{"compound": "orthorhombic TiGeTe2Se", "space_group": "Pnma, no. 62", "method": "HSE06", "calculated band gap [eV]": 0.4}
{"compound": "tetragonal Sr2MnAlAsO3", "space_group": "P4/nmm, no. 129", "method": "r2SCAN", "formation energy [eV per atom]": -2.5}
{"compound": "rhombohedral YFe3", "space_group": "R-3m, no. 166", "method": "r2SCAN", "volume [Å³ per atom]": 16}
{"compound": "orthorhombic BaHfF6", "space_group": "Cmme, no. 67", "method": "r2SCAN+rVV10", "density [g/cm³]": 6.15, "energy above competing phases [meV/atom]": 16, "cohesive energy [eV/atom]": 6.00}